Calculated properties

Calculations on hexagonal Zr₂PbC (P6₃/mmc, #194) (compare: elements) with RPBE yield a V_0 (RPBE) of 19.22 Å³ per atom and a RPBE enthalpy of formation ΔH_f at 0 K of -0.650 eV atom⁻¹. With r2SCAN+U, we obtain for monoclinic NaFeF₄ (P2₁/c, #14) a magnetic moment of 0.00 μB/atom. With r2SCAN+rVV10, we obtain for InAl2Sb3 (Cc) a shear elastic modulus of 29 GPa and an elastic modulus of 73 GPa. With r2SCAN meta-GGA, we obtain for hexagonal Tc₃Co(303̄1) (P6₃/mmc, #194) a surface energy per unit area of 2.98 J m-2. With r2SCAN meta-GGA, we obtain for monoclinic GdAsO₃(010) (P2₁/c, #14) a surface energy per unit area of 0.55 J m-2. Calculations on trigonal Cr₃SeI₄Cl₃ (P3m1, #156) with HSE06 hybrid DFT yield a calculated bandgap of 1.68 eV. With r2SCAN+U, we obtain for orthorhombic YMoO₃ (Pnma, #62) a ΔE_f of -2.96 eV atom⁻¹. With r2SCAN meta-GGA, we obtain for rock-salt MnN(210) a work function Φ of 3.91 eV.